Within rev-vdW-DF2, cadmium cyanamide (P2_1/c, no. 14) (cell parameters taken from HgCN2) (remark: doubtful) is found to have a hole mass (harmonic mean over directions) of 1.923 m_e.